According to PBEsol+D3, cubic SrSiCl₆ [#225] has an effective mass of electrons of 0.47 m_e.